Simulation summary

With r2SCAN meta-GGA, we obtain for an O atom (bonded to 2 In, 1 Ga and 1 Zn; 3.61 Å from the defect) at an O vacancy holding one H (charge +1; as H on metal; the missing O was bonded to 3 In and 1 Ga; nearest metals Ga at 1.9 Å, In at 2.2 Å, In at 2.4 Å, In at 2.6 Å and Ga at 3.6 Å) in InGaZnO4 (amorphous) (remark: not checked against measurements; a learned potential made the glass; without the cell's charged background, about 0.2 eV higher per unit of positive charge; with the core hole its sign may differ) an initial-state O 1s core-level binding energy shift relative to the O average in the defect-free film of 0.05 eV and a defect-induced initial-state shift in the O 1s binding energy of the same atom of 0.10 eV.